DFT results

[r2SCAN] strontium metaphosphate (SrP2O6) (P21/c, No. 14), (011) surface plane, top layer O, then PO2: outer atoms move out from slab middle (O) = 0.16 Å